Computed values

Compound  Symmetry  Case  Theory  Remark  Result
C6 Pb1 Si5  P3m1, No. 156  -  GFN1-xTB (tight binding)  -  electron effective mass 0.71 m0
NbWS2Se2  P-6m2  at 1 GPa  PBE+D3(BJ)  -  DOS within ~0.2 eV of EF 0.478 states/eV per atom
NiAs-type CuSn  P6_3/mmc, No. 194  -  MS2  -  theoretical band gap Eg 0.00 eV
lead bismuth niobium oxide Pb2BiNbO6  P4/mmm, No. 123  lattice parameters set to Ba2BiNbO6 values  DFT (PBE)  -  DOS within ~0.2 eV of EF 0.135 states/eV per atom
Mo1 S1 Te3 Ti1  P3m1, No. 156  -  rev-vdW-DF2  -  heat of formation -0.63 eV atom⁻¹
C1 Hf3 N3 Ti1  P4mm, No. 99  -1% (110) biaxial strain  r2SCAN meta-GGA  -  DOS within ~0.2 eV of EF 0.303 states/eV per atom; elastic strain energy 4.835 meV per atom; average in-plane stress (tensile positive) -6.791 GPa
NiCu2Al  F-43m  -  WC  without LO-TO splitting  highest phonon wavenumber at q = 0 (without LO–TO splitting) 330 cm-1
potassium phosphide K3P  P6_3/mmc, No. 194  -  DFT-LDA  -  electron effective mass 0.14 m0
PdTe2  P-3m1  +2% biaxial strain in the (0001) plane, other dimensions held  DFT (PBE)  without LO-TO splitting  highest phonon wavenumber at q = 0 (without LO–TO splitting) 165 cm-1
tin lead silicide Sn2PbSi  P-4m2, No. 115  -  BLYP  -  heat of formation 0.17 eV atom⁻¹
C1 Hf5 N5 Nb1  P3m1, No. 156  P = 8 GPa  r2SCAN meta-GGA  -  DOS within ~0.4 eV of EF 0.282 states/eV per atom
lanthanum ruthenium silicide LaRu3Si2  P6/mmm, No. 191  -  DFT (PBEsol)  -  DOS within ~0.2 eV of EF 0.920 states/eV per atom